amorphous InGaZnO4 with a low mass density of 5.24 g cm⁻³, O atom (of those within 4 Å) whose 1s level changes most at an O vacancy (charge +2)
functional: r²SCAN with half a core hole
remark: such values missed their lab check; a learned potential made the glass; some sites aren't minima in HSE06; most sites include a lasting rearrangement of the glass
ΔE_centroid(O K-edge), defect minus pristine at the same atom, mean of 3 sites bonded to 2 In, 1 Ga and 1 Zn: -0.35 eV
O K-edge XAS center-of-mass shift vs. the same atom with no defect (avg. of the 4 sites with 2 O–In and 1 O–Zn bonds): -0.28 eV
O K-edge XAS center-of-mass shift vs. the same atom with no defect (avg. of the 3 sites with 2 O–In and 2 O–Zn bonds): -0.16 eV
ΔE_centroid(O K-edge), defect minus pristine at the same atom, mean of 5 sites bonded to 1 In, 1 Ga and 1 Zn: -0.23 eV